Relaxed structures from a DFT study of a C vacancy near the interface of SiO2 on 4H-SiC(11-20)

They can include metastable forms and reference structures, such as a clean host or a free molecule. Learned potentials proposed many of the starting structures, and made any amorphous part.

A periodic cell (C159H8O114Si212, charge -1, net moment 1 μB), relaxed in HSE06:
493
Lattice="10.6618 10.0772 0 -10.6618 10.0772 0 0.455 0.5969 26.1351" pbc="T T T"
C -2.552 12.19 0.541
C 8.103 12.189 0.545
C -4.24 9.517 0.609
C 6.407 9.518 0.621
Si -7.863 10.227 0.628
Si 2.806 10.218 0.624
C 2.836 12.148 0.592
C -7.833 12.151 0.589
Si 4.576 5.184 0.739
C -6.11 7.08 0.673
C 4.546 7.069 0.665
C -0.615 7.22 0.746
Si -4.317 7.619 0.675
Si 6.337 7.618 0.675
Si -2.54 10.285 0.723
Si 8.11 10.286 0.732
Si 1.025 2.632 0.766
C 0.933 4.528 0.794
C -4.328 4.594 0.841
Si -0.741 5.35 0.804
C -9.586 9.512 0.755
C 1.081 9.51 0.759
Si 1.029 12.706 0.77
Si -4.327 12.799 0.78
Si 6.332 12.801 0.794
C 0.936 14.604 0.79
C -4.323 14.669 0.838
Si 4.571 15.272 0.751
Si -0.738 15.427 0.806
C -0.612 17.297 0.755
Si 1.172 7.666 0.902
Si 1.175 17.746 0.899
Si -1.643 2.725 2.149
Si -1.64 12.803 2.148
Si 0.122 0.167 2.23
C -3.392 7.105 2.233
C 7.267 7.105 2.233
Si -1.617 7.769 2.241
C -6.991 9.615 2.201
C 3.672 9.611 2.202
C -1.647 9.656 2.237
C 9.009 9.655 2.244
Si -5.214 10.222 2.16
Si 0.127 10.245 2.229
Si 5.446 10.221 2.174
Si -6.966 12.74 2.19
Si 3.698 12.739 2.197
Si -1.618 17.846 2.247
C 0.119 2.051 2.26
C 3.683 4.547 2.252
C -1.637 4.617 2.284
Si -3.413 5.222 2.327
Si 1.909 5.157 2.3
Si -6.945 7.712 2.259
Si 3.717 7.707 2.256
C -5.201 12.11 2.263
C 0.122 12.129 2.264
C 5.461 12.109 2.276
C 3.683 14.625 2.261
C -1.634 14.694 2.284
Si 1.911 15.235 2.3
Si -3.411 15.298 2.324
C 1.981 7.027 2.382
C 1.982 17.107 2.382
C -4.309 9.613 3.726
C 6.352 9.612 3.737
C -7.872 12.133 3.742
C 2.791 12.132 3.747
C -2.531 12.162 3.725
C 8.131 12.162 3.73
Si 1.008 2.675 3.796
C -4.316 4.568 3.828
C 1.013 4.556 3.826
Si -0.754 5.209 3.818
Si 4.575 5.195 3.791
C -6.053 7.096 3.784
C -0.749 7.111 3.789
C 4.609 7.095 3.782
Si -4.286 7.729 3.773
Si 1.033 7.716 3.83
Si 6.376 7.728 3.776
C -9.64 9.606 3.77
C 1.025 9.605 3.768
Si -7.866 10.241 3.753
Si 2.798 10.239 3.755
Si -2.538 10.269 3.763
Si 8.122 10.269 3.772
Si -4.314 12.755 3.788
Si 1.01 12.753 3.798
Si 6.348 12.755 3.797
C -4.316 14.646 3.823
C 1.014 14.635 3.827
Si -0.753 15.288 3.818
Si 4.574 15.273 3.798
C -0.75 17.19 3.795
Si 1.032 17.794 3.832
Si 0.126 0.164 5.315
C 0.122 2.054 5.327
Si -1.651 2.689 5.302
C -1.649 4.576 5.339
C 3.683 4.57 5.322
Si -3.424 5.204 5.348
Si 1.909 5.198 5.344
C -3.413 7.101 5.316
C 1.919 7.094 5.35
C 7.248 7.101 5.32
Si -6.968 7.72 5.315
Si -1.643 7.73 5.32
Si 3.695 7.719 5.317
C -6.98 9.61 5.296
C -1.654 9.622 5.301
C 3.684 9.609 5.299
C 9.006 9.622 5.311
Si -5.205 10.241 5.286
Si 0.128 10.242 5.309
Si 5.458 10.24 5.296
C -5.205 12.133 5.316
C 0.123 12.133 5.325
C 5.458 12.132 5.326
Si -6.983 12.757 5.295
Si -1.65 12.768 5.295
Si 3.68 12.755 5.301
C 3.683 14.646 5.328
C -1.647 14.655 5.338
Si -3.423 15.282 5.345
Si 1.91 15.277 5.347
Si -1.644 17.808 5.327
C 1.917 17.174 5.355
C -6.085 7.096 6.847
Si -4.311 7.723 6.847
C -4.319 9.612 6.831
C 1.013 9.613 6.846
C 6.343 9.613 6.843
Si -7.873 10.241 6.841
Si -2.543 10.247 6.841
Si 2.792 10.24 6.845
C -7.875 12.135 6.833
C -2.543 12.141 6.835
C 2.789 12.134 6.838
C 8.119 12.14 6.845
Si 1.009 2.682 6.865
C -4.315 4.571 6.875
C 1.016 4.57 6.872
Si -0.758 5.205 6.868
Si 4.574 5.203 6.859
C -0.754 7.102 6.853
C 4.579 7.098 6.851
Si 1.023 7.724 6.867
Si 6.352 7.724 6.856
C -9.651 9.614 6.856
Si 8.118 10.247 6.854
Si -4.32 12.761 6.856
Si 1.012 12.761 6.863
Si 6.341 12.758 6.866
C -4.314 14.65 6.87
C 1.018 14.65 6.874
Si -0.756 15.286 6.868
Si 4.573 15.278 6.865
C -0.756 17.182 6.863
Si 1.02 17.802 6.877
C 0.116 2.062 8.405
Si -1.659 2.685 8.396
C -1.649 4.573 8.396
C 3.684 4.571 8.389
Si -3.424 5.202 8.406
Si 1.909 5.204 8.402
C -3.421 7.098 8.38
C 1.911 7.099 8.39
C 7.24 7.102 8.392
Si -6.978 7.72 8.381
Si -1.648 7.726 8.385
Si 3.687 7.721 8.39
C -6.989 9.609 8.378
C -1.658 9.616 8.377
C 3.674 9.609 8.387
C 9.001 9.618 8.394
Si -5.213 10.242 8.377
Si 0.119 10.248 8.383
Si 5.449 10.24 8.392
Si 10.779 10.247 8.399
C -5.212 12.137 8.389
C 0.119 12.142 8.397
C 5.451 12.135 8.401
Si -6.989 12.76 8.375
Si -1.655 12.767 8.382
Si 3.673 12.755 8.385
C 3.683 14.646 8.396
C -1.646 14.655 8.393
Si -3.421 15.285 8.4
Si 1.91 15.283 8.409
C 1.907 17.18 8.405
Si -1.649 17.806 8.399
Si 1.003 2.687 9.95
C -4.31 4.566 9.943
C 1.022 4.573 9.934
Si -0.753 5.204 9.926
Si 4.581 5.202 9.926
C -6.085 7.089 9.9
C -0.753 7.1 9.914
C 4.577 7.094 9.919
Si -4.313 7.719 9.913
Si 1.017 7.731 9.915
Si 6.349 7.725 9.932
C -9.664 9.623 9.941
C -4.327 9.611 9.911
C 0.997 9.62 9.914
C 6.327 9.613 9.935
Si -7.881 10.24 9.922
Si -2.554 10.247 9.915
Si 2.776 10.233 9.934
Si 8.103 10.245 9.937
C -7.884 12.131 9.899
C -2.552 12.142 9.913
C 2.777 12.128 9.908
C 8.108 12.139 9.936
Si -4.325 12.763 9.932
Si 1.006 12.766 9.944
C -4.306 14.651 9.931
C 1.024 14.656 9.942
Si -0.751 15.289 9.924
Si 4.576 15.269 9.936
C -0.757 17.185 9.933
Si 1.017 17.808 9.941
Si 6.33 12.754 9.952
C 3.697 4.556 11.45
C -3.404 7.092 11.433
C 1.911 7.101 11.426
Si -6.965 7.71 11.431
Si -1.643 7.735 11.441
C -1.672 9.622 11.444
Si 0.1 10.261 11.448
Si -6.996 12.754 11.426
Si -1.666 12.772 11.45
C -1.632 14.661 11.448
C 0.103 2.091 11.514
Si -1.675 2.687 11.482
C -1.63 4.574 11.461
Si -3.414 5.192 11.478
Si 1.932 5.214 11.458
C 7.246 7.107 11.468
Si 3.685 7.705 11.463
C -6.985 9.6 11.455
C 3.649 9.59 11.477
C 8.975 9.629 11.48
Si -5.216 10.247 11.455
Si 5.411 10.234 11.482
Si 10.76 10.265 11.487
C -5.221 12.138 11.469
C 5.431 12.129 11.487
C 0.098 12.162 11.488
Si 3.653 12.733 11.454
C 3.69 14.625 11.469
Si -3.409 15.288 11.463
Si 1.928 15.288 11.479
C 1.921 17.184 11.463
Si -1.64 17.818 11.477
C -6.016 7.032 12.896
Si 0.984 7.756 12.93
C -7.926 12.11 12.9
C 2.714 12.069 12.926
C 1.117 4.667 13.044
Si 4.612 5.144 12.996
Si -0.7 5.244 12.963
C 4.579 7.026 12.965
C -0.769 7.116 12.977
Si -4.282 7.734 12.95
Si 6.319 7.735 12.992
C -4.338 9.623 12.984
C 0.953 9.623 12.964
C 6.235 9.619 13.035
Si -7.904 10.233 12.984
Si -2.551 10.23 13.003
Si 2.724 10.156 13.047
Si 8.029 10.225 13.029
C -2.581 12.125 12.975
C 8.066 12.127 13.03
Si -4.331 12.757 13.022
Si 1.007 12.802 13.04
C -4.273 14.641 13.004
C 6.374 14.626 13.039
C 1.081 14.705 13.041
Si 4.595 15.229 13.013
Si -0.713 15.316 12.962
C -0.721 17.199 13.007
Si 1.061 17.827 13.015
C 0.987 19.703 13.011
Si 1.033 2.753 13.051
Si 6.292 12.724 13.066
Si -6.807 7.684 14.392
Si -7.075 12.646 14.423
Si -1.697 12.831 14.414
Si -1.666 2.762 14.454
C -1.588 4.645 14.485
Si -3.363 5.305 14.506
Si 2.167 5.478 14.535
C -3.404 7.169 14.499
C 7.237 7.158 14.516
Si 3.673 7.493 14.547
Si -1.646 7.729 14.526
C -6.947 9.526 14.474
C -1.613 9.577 14.508
C 8.974 9.568 14.488
Si 10.688 10.237 14.512
Si 0.101 10.271 14.506
C -5.286 12.095 14.544
C 0.031 12.165 14.538
Si 3.512 12.677 14.45
C -1.626 14.706 14.46
Si -3.372 15.381 14.483
C 2.07 17.296 14.531
Si -1.665 17.786 14.534
C 0.083 2.069 14.567
C 3.78 4.44 14.568
C 3.474 9.373 14.617
Si 5.251 10.125 14.644
Si -5.21 10.213 14.56
C 5.274 12.059 14.578
C 3.719 14.581 14.585
Si 1.99 15.412 14.596
H 8.483 9.936 15.398
H -2.131 9.952 15.398
H -7.757 12.116 15.618
O 1.066 5.386 15.729
O -5.906 7.274 15.728
H 2.806 12.231 15.663
O 4.742 7.179 15.801
O 6.119 9.414 15.843
O -7.597 9.487 15.785
O -4.462 9.471 15.821
O 0.922 9.841 15.805
O -5.162 12.725 15.844
O 5.47 12.747 15.842
O 0.955 15.17 15.822
O -0.974 17.013 15.849
O 0.422 2.545 15.911
O -4.227 4.995 15.857
Si -0.556 5.42 15.874
O -0.985 6.993 15.859
O -2.224 12.435 15.931
O 0.306 12.586 15.919
O -4.189 15.041 15.85
Si -0.653 15.407 15.901
O 0.567 19.569 15.86
Si -4.372 7.828 15.968
Si 6.255 7.782 16.002
O 8.539 12.486 16.005
Si -5.631 14.316 15.966
Si 4.992 14.332 15.98
Si 1.785 18.506 15.956
Si 2.454 9.548 16.343
Si -0.853 2.899 16.916
Si -0.992 12.91 16.902
O 2.101 8.051 17.096
O -0.879 4.513 17.189
O -1.077 14.524 17.2
O 3.155 10.518 17.302
O 4.411 4.538 17.41
O -3.734 7.521 17.43
O 4.376 14.674 17.42
O 1.673 17.736 17.36
O 6.926 7.484 17.454
O -0.81 2.15 18.309
O -1.003 12.166 18.297
Si 1.945 7.924 18.702
Si 7.187 8.12 18.932
Si -3.481 8.171 18.905
O 8.671 8.788 18.978
O -2.017 8.876 18.953
Si -6.015 14.294 18.963
Si 4.564 14.325 18.975
Si 1.759 17.895 18.96
O -4.789 9.112 19.145
O -7.311 8.006 19.224
O 0.69 8.859 19.213
O 5.97 9.158 19.183
O 4.169 12.808 19.25
O 3.456 8.096 19.282
O -6.564 12.828 19.279
O -4.449 14.314 19.328
O 6.106 14.508 19.402
O 0.675 19.026 19.392
O 1.601 6.493 19.458
O -7.012 10.398 19.648
Si -1.292 2.166 19.845
O 1.401 16.583 19.841
O 3.876 5.272 19.875
Si -6.237 9.026 19.858
Si 4.546 9.059 19.944
Si -0.724 9.181 19.918
Si -1.294 12.164 19.878
O 3.651 15.277 19.88
O 7.824 12.641 19.992
Si -0.803 19.302 20.002
O -3.471 7.145 20.141
O 3.804 10.431 20.078
O 1.761 2.087 20.234
O 7.151 7.062 20.152
Si -7.331 11.824 20.247
O 1.792 12.199 20.231
O -2.841 12.461 20.205
Si 3.372 11.909 20.297
O -0.838 10.719 20.373
O 9.659 10.77 20.383
Si 2.532 5.79 20.593
Si 6.948 13.839 20.609
O -0.478 3.235 20.727
O -0.469 13.272 20.702
Si -3.723 13.728 20.651
Si 2.44 15.785 20.802
O 1.719 4.553 21.248
Si 1.03 3.102 21.255
O -2.845 4.937 21.28
O -0.848 8.428 21.348
Si 1.006 13.099 21.311
O -2.885 14.928 21.318
O -6.028 8.653 21.416
O -0.923 18.563 21.425
O 4.855 8.555 21.451
O 1.649 14.567 21.483
Si -3.447 6.399 21.569
Si -3.493 16.396 21.589
O -6.903 11.855 21.801
O -4.804 13.302 21.754
O 6.012 13.321 21.792
O 3.041 6.684 21.861
O 3.719 12.228 21.852
O 3.066 16.691 21.994
O 5.674 6.243 22.227
O -4.956 6.378 22.174
Si 4.453 7.307 22.371
Si -6.218 7.372 22.382
O 1.079 2.444 22.744
O -2.507 7.063 22.699
Si -5.629 12.287 22.672
Si 5.064 12.406 22.693
O -2.553 17.095 22.705
Si -1.605 8.397 22.769
O 1.003 12.39 22.782
Si -1.698 18.454 22.826
O -4.73 11.008 23.015
O 5.849 11.042 23.025
O -2.601 9.624 23.103
O 7.949 9.585 23.162
O 4.359 7.816 23.908
O -6.255 7.885 23.914
Si -3.427 10.742 23.93
Si 7.15 10.751 23.94
O -0.495 8.306 23.953
O -2.556 12.11 23.964
O 8.061 12.096 23.969
O -6.128 12.987 24.032
O -0.562 18.363 23.986
O -0.629 3.761 24.069
O 4.651 13.094 24.085
O -0.599 13.859 24.084
Si 0.875 3.182 24.16
Si 0.876 13.206 24.166
O 2.236 4.069 24.374
O 2.252 14.075 24.354
O -3.066 4.557 24.467
O -3.055 14.633 24.465
Si -2.021 3.295 24.774
Si -1.994 13.387 24.777
Si 3.651 3.67 25.13
Si 3.662 13.761 25.146
Si -6.697 8.342 25.387
Si 3.949 8.318 25.374
Si -0.351 8.976 25.407
O -4.155 10.451 25.383
O 6.465 10.471 25.41
Si -0.368 19.052 25.424
Si -2.891 5.784 25.536
O -3.213 7.402 25.487
O 7.446 7.405 25.487
O -6.786 9.979 25.497
O 3.863 9.957 25.488
O -1.507 10.105 25.541
Si -2.891 15.864 25.533
O 0.962 20.023 25.549
O 0.789 2.461 25.615
O 4.338 5.084 25.555
O 0.972 9.95 25.553
O 9.148 10.11 25.555
O 0.779 12.522 25.637
O 4.293 15.2 25.579
O -1.283 5.638 25.707
O 2.461 7.726 25.723
H -4.641 12.957 25.747
O -1.284 15.722 25.71
O 2.475 17.819 25.718
H 6.019 12.958 25.768
H 1.911 5.529 26.06
H 1.914 15.604 26.055

A periodic cell (C159H8O114Si212, charge -2), relaxed in HSE06:
493
Lattice="10.6618 10.0772 0 -10.6618 10.0772 0 0.455 0.5969 26.1351" pbc="T T T"
C -2.556 12.189 0.541
C 8.1 12.191 0.547
C -4.245 9.517 0.611
C 6.408 9.519 0.63
Si -7.864 10.23 0.633
Si 2.8 10.221 0.626
C -7.834 12.155 0.589
C 2.828 12.152 0.593
Si 4.576 5.188 0.745
C -6.116 7.08 0.673
C 4.547 7.074 0.669
C -0.616 7.218 0.742
Si -4.322 7.618 0.675
Si 6.338 7.619 0.682
Si -2.544 10.283 0.725
Si 8.108 10.288 0.741
Si 1.023 2.633 0.763
C 0.929 4.529 0.792
C -4.333 4.594 0.841
Si -0.745 5.349 0.805
C -9.585 9.516 0.765
C 1.076 9.509 0.753
Si 1.023 12.709 0.774
Si -4.33 12.8 0.784
Si 6.327 12.801 0.795
C 0.932 14.606 0.793
C -4.324 14.67 0.841
Si 4.566 15.272 0.752
Si -0.741 15.43 0.81
C -0.614 17.3 0.763
Si 1.173 7.665 0.894
Si 1.172 17.749 0.91
Si 0.12 0.168 2.237
Si -1.646 2.725 2.152
C -3.395 7.104 2.231
C 7.267 7.105 2.238
Si -1.618 7.767 2.24
C -6.992 9.615 2.204
C 3.668 9.612 2.204
C -1.65 9.654 2.236
C 9.008 9.656 2.249
Si -5.216 10.222 2.164
Si 0.125 10.243 2.229
Si 5.442 10.22 2.179
Si -6.968 12.741 2.193
Si 3.693 12.739 2.199
Si -1.643 12.801 2.151
C 0.116 2.052 2.256
C 3.681 4.548 2.254
C -1.64 4.616 2.283
Si -3.417 5.221 2.328
Si 1.907 5.157 2.299
Si -6.947 7.712 2.262
Si 3.714 7.708 2.259
C -5.204 12.11 2.265
C 0.118 12.128 2.265
C 5.456 12.108 2.276
C 3.68 14.625 2.261
C -1.636 14.694 2.285
Si 1.908 15.235 2.304
Si -3.413 15.298 2.329
Si -1.62 17.847 2.254
C 1.979 7.027 2.376
C 1.981 17.106 2.387
C -4.311 9.612 3.726
C 6.349 9.611 3.739
C -7.875 12.132 3.742
C 2.788 12.13 3.748
C -2.534 12.16 3.725
C 8.127 12.161 3.73
Si 1.006 2.675 3.797
C -4.32 4.567 3.826
C 1.01 4.555 3.822
Si -0.757 5.208 3.818
Si 4.572 5.195 3.795
C -6.055 7.095 3.783
C -0.751 7.11 3.785
C 4.606 7.095 3.784
Si -4.287 7.727 3.774
Si 1.031 7.714 3.827
Si 6.373 7.727 3.782
C -9.641 9.606 3.773
C 1.022 9.604 3.766
Si -7.868 10.241 3.757
Si 2.794 10.238 3.76
Si -2.54 10.267 3.766
Si 8.119 10.268 3.777
Si -4.317 12.754 3.791
Si 1.007 12.751 3.802
Si 6.344 12.753 3.799
C -4.318 14.645 3.824
C 1.011 14.633 3.828
Si -0.755 15.286 3.822
Si 4.572 15.271 3.799
C -0.752 17.188 3.797
Si 1.03 17.793 3.837
Si 0.123 0.163 5.319
C 0.119 2.052 5.324
Si -1.654 2.687 5.303
C -1.651 4.574 5.336
C 3.681 4.568 5.322
Si -3.427 5.201 5.349
Si 1.906 5.197 5.344
C -3.415 7.098 5.313
C 1.916 7.092 5.344
C 7.246 7.099 5.322
Si -6.97 7.718 5.317
Si -1.644 7.727 5.321
Si 3.693 7.717 5.322
C -6.982 9.608 5.296
C -1.656 9.619 5.301
C 3.68 9.606 5.302
C 9.004 9.62 5.312
Si -5.206 10.239 5.289
Si 0.126 10.239 5.313
Si 5.455 10.237 5.302
C -5.207 12.131 5.317
C 0.121 12.13 5.326
C 5.455 12.13 5.325
Si -6.986 12.756 5.298
Si -1.652 12.764 5.299
Si 3.677 12.752 5.305
C 3.68 14.643 5.327
C -1.65 14.652 5.338
Si -3.426 15.28 5.348
Si 1.907 15.274 5.35
Si -1.647 17.806 5.331
C 1.915 17.171 5.356
C -6.086 7.093 6.844
C -0.756 7.099 6.849
Si -4.312 7.72 6.848
C -4.32 9.609 6.83
C 1.011 9.609 6.847
C 6.34 9.609 6.845
Si -7.874 10.239 6.844
Si -2.543 10.243 6.845
C -7.877 12.133 6.832
C -2.545 12.137 6.835
C 2.786 12.13 6.839
C 8.115 12.136 6.843
Si 1.007 2.68 6.866
C -4.318 4.567 6.872
C 1.014 4.566 6.866
Si -0.76 5.202 6.868
Si 4.571 5.201 6.864
C 4.577 7.095 6.854
Si 1.022 7.719 6.868
Si 6.349 7.721 6.86
C -9.652 9.61 6.855
Si 2.789 10.234 6.854
Si 8.115 10.243 6.857
Si -4.322 12.758 6.86
Si 1.01 12.755 6.868
Si 6.338 12.755 6.869
C -4.316 14.647 6.869
C 1.015 14.645 6.874
Si -0.758 15.281 6.87
Si 4.57 15.274 6.866
C -0.758 17.178 6.861
Si 1.018 17.799 6.878
C 0.113 2.056 8.401
Si -1.662 2.681 8.396
C -1.653 4.568 8.39
C 3.682 4.569 8.389
Si -3.426 5.198 8.405
Si 1.905 5.202 8.401
C -3.423 7.094 8.375
C 1.908 7.095 8.381
C 7.238 7.098 8.392
Si -6.981 7.716 8.38
Si -1.648 7.72 8.388
Si 3.682 7.714 8.402
C -6.99 9.605 8.377
C -1.659 9.611 8.376
C 3.672 9.603 8.393
C 8.999 9.613 8.393
Si -5.213 10.239 8.38
Si 0.12 10.24 8.393
Si 5.445 10.235 8.399
Si 10.776 10.243 8.4
C -5.214 12.134 8.389
C 0.117 12.135 8.398
C 5.448 12.129 8.4
Si 3.67 12.748 8.39
Si -6.992 12.758 8.378
Si -1.656 12.761 8.386
C 3.68 14.64 8.393
C -1.647 14.65 8.391
Si -3.424 15.281 8.403
Si 1.907 15.276 8.41
C 1.905 17.174 8.401
Si -1.652 17.801 8.4
C -4.315 4.561 9.936
C 1.018 4.565 9.922
Si -0.755 5.199 9.924
Si 4.577 5.2 9.934
C -6.087 7.084 9.893
C -0.756 7.094 9.907
C 4.575 7.09 9.93
Si -4.315 7.715 9.91
Si 1.02 7.718 9.924
Si 6.343 7.719 9.937
C -9.664 9.618 9.938
C -4.327 9.608 9.91
C 0.998 9.61 9.918
C 6.326 9.608 9.937
Si -7.882 10.239 9.923
Si -2.55 10.241 9.92
Si 8.1 10.239 9.938
C -7.886 12.129 9.897
C -2.553 12.136 9.913
C 2.777 12.119 9.911
C 8.105 12.132 9.932
Si -4.326 12.76 9.936
C -4.307 14.647 9.929
C 1.024 14.647 9.939
Si -0.751 15.281 9.924
Si 4.574 15.264 9.934
C -0.757 17.179 9.928
Si 1.016 17.803 9.939
Si 0.999 2.685 9.95
Si 2.775 10.221 9.951
Si 6.328 12.749 9.954
Si 1.005 12.753 9.951
C -1.641 4.566 11.448
C 3.696 4.555 11.45
C -3.412 7.09 11.423
C 1.906 7.09 11.407
Si -6.965 7.708 11.425
Si -1.642 7.726 11.444
C -1.67 9.615 11.446
Si -6.999 12.759 11.43
C -1.63 14.652 11.444
C 0.099 2.083 11.508
Si -1.675 2.684 11.477
Si -3.416 5.19 11.47
Si 1.922 5.21 11.458
C 7.246 7.102 11.465
Si 3.671 7.69 11.493
C -6.986 9.598 11.453
C 3.651 9.579 11.493
C 8.976 9.622 11.476
Si -5.217 10.247 11.456
Si 0.116 10.228 11.474
Si 5.409 10.225 11.492
Si 10.76 10.263 11.485
C -5.223 12.136 11.468
C 0.101 12.144 11.491
C 5.432 12.122 11.489
Si 3.652 12.721 11.46
Si -1.663 12.76 11.452
C 3.69 14.617 11.464
Si -3.409 15.283 11.463
Si 1.93 15.28 11.475
C 1.924 17.177 11.454
Si -1.641 17.812 11.472
C -6.02 7.029 12.886
Si -4.286 7.733 12.942
C -7.933 12.112 12.896
C 2.719 12.053 12.931
Si 1.03 2.772 13.049
C 1.097 4.662 13.026
Si 4.603 5.146 13.01
Si -0.703 5.24 12.95
C 4.575 7.032 13.005
C -0.792 7.106 12.96
Si 1.03 7.644 13.027
Si 6.315 7.728 12.995
C -4.341 9.623 12.983
C 0.968 9.576 12.982
C 6.242 9.616 13.04
Si -7.906 10.241 12.985
Si -2.549 10.223 13.004
Si 8.034 10.22 13.027
C -2.585 12.12 12.973
C 8.069 12.122 13.026
Si -4.337 12.76 13.026
Si 1.012 12.784 13.04
C -4.271 14.642 12.998
C 6.375 14.624 13.03
C 1.085 14.693 13.035
Si 4.597 15.226 13.004
Si -0.707 15.305 12.955
C -0.709 17.189 12.989
Si 1.066 17.824 13.004
C 0.99 19.7 13.005
Si 2.731 10.126 13.08
Si 6.297 12.723 13.068
Si -1.664 2.762 14.45
Si -6.813 7.681 14.38
Si -7.091 12.686 14.415
Si 3.52 12.67 14.449
Si -1.692 12.818 14.408
C -1.591 4.64 14.478
Si -3.357 5.306 14.494
Si 2.14 5.715 14.517
C -3.414 7.169 14.491
C 7.27 7.153 14.496
Si -1.65 7.722 14.505
C -6.952 9.521 14.471
C -1.611 9.57 14.505
C 8.988 9.56 14.477
Si 0.114 10.243 14.503
Si 10.696 10.24 14.506
C -5.302 12.101 14.542
C 0.034 12.146 14.533
C -1.617 14.694 14.454
Si -3.364 15.375 14.475
C 2.067 17.288 14.52
Si -1.64 17.777 14.514
C 0.084 2.068 14.565
C 3.761 4.473 14.553
Si -5.219 10.22 14.56
C 5.286 12.063 14.586
C 3.723 14.578 14.573
Si 1.994 15.403 14.585
Si 3.729 7.474 14.68
C 3.508 9.383 14.676
Si 5.279 10.127 14.662
H -2.127 9.941 15.398
H 8.498 9.921 15.389
H -7.768 12.129 15.602
O 1.061 5.436 15.722
O -5.918 7.266 15.715
H 2.815 12.236 15.667
O -4.221 4.998 15.846
O 6.199 9.438 15.846
O -7.6 9.472 15.785
O -4.474 9.467 15.819
O 0.928 9.836 15.817
O -5.189 12.738 15.841
O -4.179 15.028 15.838
O 0.968 15.152 15.817
O -0.945 17.002 15.828
O 0.419 2.541 15.913
Si -0.552 5.433 15.86
O -1.018 6.995 15.857
O 4.859 7.211 15.897
O -2.221 12.428 15.928
O 0.312 12.573 15.912
O 5.466 12.759 15.851
Si -5.647 14.341 15.938
Si -0.64 15.393 15.89
Si 1.778 18.494 15.946
O 0.569 19.567 15.856
Si -4.386 7.824 15.954
Si 6.363 7.805 16.004
O 8.535 12.486 16.001
Si 4.994 14.347 15.965
Si 2.466 9.599 16.371
Si -0.858 2.908 16.908
Si -0.983 12.897 16.891
O -0.875 4.521 17.178
O 2.156 8.107 17.156
O -1.063 14.511 17.195
O 1.644 17.71 17.344
O 4.435 4.56 17.407
O -3.783 7.51 17.432
O 7.125 7.473 17.409
O 3.085 10.6 17.362
O 4.379 14.735 17.396
O -0.834 2.165 18.309
O -0.993 12.143 18.285
Si 1.914 8.04 18.746
Si 7.287 8.079 18.907
Si -3.532 8.155 18.904
Si 1.761 17.873 18.94
O -2.078 8.864 18.963
O 8.708 8.863 19.002
Si -5.992 14.352 18.958
Si 4.539 14.406 18.954
O 5.979 8.988 19.103
O -7.325 8.059 19.171
O 0.596 8.903 19.187
O -4.811 9.123 19.169
O -6.517 12.884 19.316
O 3.782 13.055 19.278
O 6.1 14.321 19.333
O -4.432 14.394 19.359
O 0.701 19.005 19.409
O 1.635 6.59 19.487
O 3.313 8.416 19.463
O -7.001 10.442 19.672
O 3.892 5.355 19.843
O 1.445 16.546 19.823
Si -1.253 2.183 19.859
Si -6.265 9.047 19.861
Si -0.797 9.19 19.925
Si -1.29 12.172 19.862
O 3.846 15.524 19.877
Si 4.628 9.164 19.951
O 4.368 10.717 19.962
Si -0.757 19.335 20.024
O 7.301 7.039 20.142
O -3.534 7.111 20.129
O 7.853 12.574 20.081
O 1.787 2.161 20.215
O -2.824 12.52 20.186
Si -7.31 11.875 20.254
O 1.776 11.854 20.334
Si 3.391 11.9 20.294
O -0.939 10.716 20.401
O 9.779 10.809 20.413
Si 2.562 5.858 20.596
Si 6.925 13.773 20.605
O -0.452 3.302 20.696
O -0.385 13.241 20.656
Si -3.712 13.765 20.663
Si 2.518 15.761 20.761
Si 1.051 3.169 21.237
O 1.748 4.618 21.246
O -2.91 4.911 21.261
O -0.882 8.42 21.349
Si 1.074 12.973 21.276
O 1.845 14.398 21.286
O -6.097 8.629 21.414
O -2.854 14.926 21.369
O -0.9 18.592 21.442
O 4.887 8.655 21.47
Si -3.492 6.377 21.562
Si -3.43 16.412 21.592
O -6.908 11.895 21.816
O -4.79 13.317 21.761
O 5.951 13.298 21.775
O 3.092 6.738 21.864
O 3.679 12.169 21.882
O 3.022 16.642 22.037
O 5.718 6.316 22.184
O -4.988 6.372 22.195
Si -6.263 7.352 22.39
Si 4.499 7.376 22.36
O 1.084 2.496 22.721
O -2.533 7.04 22.682
Si -5.624 12.308 22.678
Si 5.033 12.377 22.701
O -2.507 17.1 22.727
Si -1.637 8.378 22.77
O 1 12.394 22.797
Si -1.673 18.471 22.84
O -4.739 11.018 23.015
O 5.849 11.036 23.044
O -2.632 9.604 23.114
O 7.957 9.589 23.173
O 4.399 7.845 23.911
O -6.282 7.885 23.915
Si -3.439 10.74 23.933
O -0.522 8.293 23.953
Si 7.154 10.754 23.95
O -2.561 12.105 23.964
O 8.065 12.099 23.97
O -6.115 13.007 24.041
O -0.539 18.378 23.997
O -0.631 3.77 24.072
O 4.633 13.086 24.087
O -0.611 13.863 24.085
Si 0.878 3.201 24.152
Si 0.866 13.217 24.169
O 2.241 4.083 24.375
O 2.24 14.09 24.351
O -3.07 4.556 24.467
O -3.061 14.634 24.471
Si -2.021 3.298 24.778
Si -2.003 13.384 24.778
Si 3.652 3.68 25.135
Si 3.65 13.764 25.146
Si -6.708 8.343 25.39
Si 3.96 8.328 25.376
Si -0.361 8.972 25.404
O -4.164 10.456 25.387
O 6.469 10.475 25.419
Si -0.365 19.06 25.438
Si -2.898 5.784 25.536
O -3.22 7.402 25.485
O 7.445 7.407 25.492
O 0.963 9.948 25.546
O -6.793 9.98 25.5
O 3.866 9.966 25.491
O -1.515 10.103 25.539
Si -2.892 15.866 25.537
O 0.795 2.466 25.602
O 4.337 5.095 25.559
O 9.147 10.114 25.562
O 0.773 12.529 25.639
O 4.288 15.201 25.578
O 0.962 20.032 25.561
O -1.29 5.64 25.708
O 2.469 7.733 25.712
O -1.284 15.728 25.711
O 2.466 17.822 25.726
H -4.643 12.961 25.751
H 6.016 12.96 25.767
H 1.908 5.531 26.059
H 1.911 15.606 26.059
